Calculated properties

Q: What does r²SCAN on r²SCAN+rVV10 geometries give for a surface Hf atom (bonded to 6 O, and to N of the adsorbate; 1.4 Å below the adsorbate-free surface's top heavy atom; one of 2 alike) beside reacted W(NtBu)2(NMe2)2 (turned into C12H31N4OW (with OH from the slab, on Hf and O)) on (-111)-oriented monoclinic HfO2 after surface hydroxylation (2.3 × 10¹⁴ terminal and 2.3 × 10¹⁴ bridging OH groups/cm²) (adsorbed at an areal density of 0.57/nm²) (remark: other products may be lower)?
A: The Bader charge of Hf (ground state) is 2.66 e, the Bader charge of Hf (with the core hole, counting its charge) is 2.77 e and the range of the initial-state Hf 4f7/2 shifts over the like atoms (highest less lowest) is 0.18 eV.

Q: What does r²SCAN+rVV10//rev-vdW-DF2 give for the reaction Ru(cymene)(chd)* → Ru(chd)* + cymene* on Ru(10-15) precovered with 0.6 cymene per nm² (1.69 nm² cell, chd: 1,3-cyclohexadiene, cymene: p-cymene) (remark: the same calculation in rev-vdW-DF2 missed its lab check on clean surfaces' barriers; an adsorbate's ring lies on the surface, and has nearly left its metal; it may split as it lands; the barrier may be far too high, as the path may not begin at the reactant's lowest pose; the search may have missed a lower arrangement of the layer)?
A: The activation barrier from the adsorbed reactant is 0.81 eV.

Q: What does r²SCAN give for NbAl3 [I4/mmm] (D022 structure, in shear on (110) along [1-10], other stresses relaxed) (remark: not checked against measurements; approximate; only a few wavevectors were tested)?
A: The true stress at the first instability (by a soft phonon) is 12.4 GPa and the engineering shear strain at the first instability is 18.1 %.

Q: What does PBEsol ΔSCF on r²SCAN+rVV10 geometries give for a C atom (bonded to 2 H, N and C; one of 4 alike) of intact adsorbed Zr(NEtMe)4 on OH-terminated amorphous Al2O3 (7.2 OH nm⁻²) (adsorbed at an areal density of 0.45/nm²) (remark: not checked against measurements; one small patch, and a learned potential made the glass; the surface is metastable, as it has a lower form; at best metastable, as a reacted form is lower; a bond of the surface opens)?
A: The core-level C 1s binding-energy shift (relative to C bonded to 2 H, N and C in gaseous Zr(NEtMe)4) is -0.09 eV.

Q: What does r²SCAN give for a freestanding (10-10) thin film (t = 0.44 nm) of Ta2N (ditantalum nitride) [P-3m1, trigonal] (5 atomic layers, symmetric Ta termination, as-cut d_12 = 0.89 Å to the subsurface Ta layer)?
A: The relaxed interlayer spacing (layers 1 and 2 from the top) is 0.588 Å, the relaxed interlayer spacing (layers 2 and 3 from the top) is 0.953 Å and the relaxed interlayer spacing (layers 3 and 4 from the top) is 0.953 Å.

Q: What does r²SCAN+rVV10 give for the band of the Al-C stretch of CH3 bonded to Al (mixed with the skeletal bend at Al bonded to C and three O; rock of CH3 bonded to Al; one mode per cell) at the reacting site before the step O-AlMe(OiPr)* + H2O → O-Al(OH)(OiPr)* + CH4 (earlier: AlMe2(OiPr) monomer binds at O-H and loses Me as CH4) on amorphous InGaZnO4 with 6.9 OH per nm² (1.2 nm² cell) (remark: such values missed their lab check in r2SCAN+rVV10; one small patch, and a learned potential made the glass)?
A: The harmonic wavenumber is 687 cm-1 and the harmonic wavenumber with D in place of H is 644 cm-1.

Task: estimate the LAK on r²SCAN geometries result for an O atom (bonded to 3 In; 1.80 Å from the defect) at interstitial H (charge +1; as a hydroxyl; nearest metals In at 2.5 Å, In at 2.5 Å, In at 2.8 Å, In at 3.0 Å and In at 3.1 Å) in amorphous In-Ga oxide (In:Ga = 2:1) (remark: such values missed their lab check; a learned potential made the glass; the sign means little, as η is near 1).
Answer: quadrupole coupling C_Q of ¹⁷O -2.51 MHz

Task: estimate the LAK on r²SCAN geometries result for an O atom (bonded to 2 Ga and 1 Zn; 3.52 Å from the defect) at interstitial H (charge +1; as a hydroxyl; nearest metals Ga at 2.3 Å, Ga at 2.4 Å, In at 2.8 Å, Ga at 2.9 Å and In at 3.0 Å) in amorphous In-Ga-Zn oxide (In:Ga:Zn = 1:2:1) (remark: such values missed their lab check; a learned potential made the glass; includes a lasting rearrangement of the glass).
Answer: quadrupole coupling C_Q of ¹⁷O 5.36 MHz